Calculated properties

Within r2SCAN+U, Co2Sr3O4Cl2 in I4/mmm is found to have an electron effective mass mn* (density of states) of 2.2 mₑ, a Nc at 300 K of 8.4e+19 per cm³, an energy difference from the first conduction band to the next with the same spin of 0.73 eV, a valence-band hole effective mass of 0.99 mₑ, a DOS effective mass m*_DOS (holes) of 3.0 mₑ and a VB effective density of states at 300 K of 1.3e+20 per cm³.

Pd5Sc4Y in P4/mmm was studied in r²SCAN, where its plasma energy ħω_p equals 5.18 eV, its root-mean-square Fermi velocity equals 5.89 ×10⁵ m/s, its ρλ equals 11.3 ×10⁻¹⁶ Ω m², its minimum plasma frequency equals 3.18 eV, its ħω_p (max) equals 5.93 eV and its electrical resistivity times electron mean free path (ρ·λ) for transport along the best axis equals 8.82 ×10⁻¹⁶ Ω m².

Cu2GdSi2 in I4/mmm was studied in r²SCAN, where its magnitude of CQ(Cu) equals 7.78 MHz, its highest zero-field quadrupole resonance frequency of the Cu nuclei equals 3.89 MHz, its zz component of the Si electric-field-gradient tensor in its principal axis system equals 1.36 ×10²¹ V/m² and its η of the EFG at Si equals 0.04.

Within r²SCAN, Sc3CS2 in Immm is found to have a color coordinate L* of 62, a colour parameter a* of -5, a colour coordinate b* of -1 and a CIELAB chroma of 5.